First-principles data

formula & space group & case & theory & result \\
\hline
CaPd2Sn & #33 & - & DFT-r2SCAN & lattice constant a 7.546 Å; lattice constant b 6.233 Å; lattice constant c 7.159 Å; density 7.331 g/cm³; mean distance to the nearest neighbour 2.742 Å; shortest distance between two atoms 2.650 Å \\
Mg2ScPd2 & #164 & point defect Ag_Mg, 1 out of 12 & DFT-r2SCAN & lattice constant a 4.512 Å; lattice constant c 5.495 Å; mean distance from the doped site to its 11 nearest neighbours 2.965 Å; change in volume per atom -0.471 % \\
TiGa13Al2As16 & #146 & - & DFT-r2SCAN & lattice constant a 9.899 Å; lattice constant c 23.97 Å \\
Ba2ZnSn & #11 & - & DFT-r2SCAN & lattice constant a 7.074 Å; lattice constant b 4.839 Å; lattice constant c 9.491 Å; density 4.979 g/cm³; mean distance to the nearest neighbour 3.232 Å; β of the conventional cell 109.6 ° \\
K2B2ZrO6 & #166 & point defect Cs_K, 1 out of 8 & DFT-r2SCAN & lattice constant a 5.310 Å; lattice constant c 17.88 Å; mean distance from the doped site to its 9 nearest neighbours 2.989 Å; change in volume per atom 2.990 % \\
Zn2In3AlO8 & R-3m & Cd substituting for In, 1 in 6 & DFT-r2SCAN & lattice constant a 6.196 Å; lattice constant c 15.07 Å; mean distance from the doped site to its 6 nearest neighbours 2.221 Å; change in volume per atom 0.288 % \\
Hf3TiSe8 & #164 & point defect As_Se (site 3 of 4), 1 out of 24 & r2SCAN+D3(BJ) & lattice constant a 3.712 Å; lattice constant c 24.30 Å; mean distance from the doped site to its 3 nearest neighbours 2.547 Å; change in volume per atom -1.076 % \\
CaHfCu4Al2 & #187 & point defect Ti_Hf, 1 out of 4 & DFT-r2SCAN & lattice constant a 4.225 Å; lattice constant c 8.461 Å; mean distance from the doped site to its 14 nearest neighbours 2.808 Å; change in volume per atom -0.807 % \\
ZrTa2MoC3 & #8 & - & DFT-r2SCAN & lattice constant a 5.425 Å; lattice constant b 3.133 Å; lattice constant c 10.46 Å; density 11.10 g/cm³; mean distance to the nearest neighbour 2.199 Å; mean distance from Zr to its 6 nearest neighbours 2.307 Å \\
TiWNiCu & #99 & point defect Fe_Cu, 1 out of 8 & DFT-r2SCAN & lattice constant a 2.670 Å; lattice constant c 7.540 Å; mean distance from the doped site to its 12 nearest neighbours 2.682 Å; change in volume per atom -0.223 % \\
orthorhombic lanthanum titanium trioxide & #62 & point defect Cd_La, 12.5% Cd-doped & DFT-r2SCAN & lattice constant a 5.560 Å; lattice constant b 7.855 Å; lattice constant c 5.596 Å; mean distance from the doped site to its 8 nearest neighbours 2.904 Å; change in volume per atom -0.517 % \\
CdZn5S5Se & R3 & - & DFT-HSE06 & lattice constant a 6.787 Å; lattice constant c 19.26 Å \\